Q: What does PBE give for La2Si2O7 in Fd-3m?
A: The calculated energy band gap is 3.8 eV.

Task: estimate the mBJ result for ZnLiCsF4 in P4/mmm (under 2 GPa pressure).
Answer: electron effective mass 0.67 m₀

Task: estimate the HSE06@PBE result for a 2D sheet of In4Se3S (+4% in-plane biaxial strain).
Answer: calculated energy band gap 1.4 eV

Task: estimate the optB88-vdW result for PdHf2 in I4/mmm.
Answer: bulk modulus K 139 GPa

Q: What does PBE+D3(BJ) give for Sn2S3Se in Cm (Cm configuration, 33% heteroatomic pairs)?
A: The energy relative to the Cm ordering with 38% unlike pairs is -0.731 meV per atom.

Q: What does PET-OMat-S (machine-learned potential) give for NbW in Cmmm?
A: The bulk modulus K is 230 GPa.

Q: What does PBEsol give for Ti2CaBaO6 in P4/mmm (biaxially strained by +1.5% in the (001) plane)?
A: The unit-cell edge length a is 3.967 Å, the lattice parameter c is 7.732 Å, the crystal density is 5.038 g/cm^3, the nearest-neighbor distance averaged over all atoms is 2.106 Å, the shortest bond length from Ti to its first coordination sphere is 1.878 Å and the first-shell Ti bond distance (max.) is 1.988 Å.

Q: What does SevenNet-0+D3(BJ) (machine-learned potential) give for PtHfS2Se2 in Pm (-3% uniaxial strain parallel to [010])?
A: The volume is 20 Å3/atom.